Calculated properties

Compound  Space group  Case  Theory  Result
orthorhombic SrPbAsBr  Pmm2  under 1.5 GPa  HSE06@PBE  calculated energy band gap 0.81 eV
orthorhombic Y3BiO4Se2  Amm2  +1% biaxial strain in (010), no Poisson relaxation  LDA  E_strained − E_unstrained 2.302 meV per atom; direction-averaged in-plane stress σ_ip (positive for tension) 2.120 GPa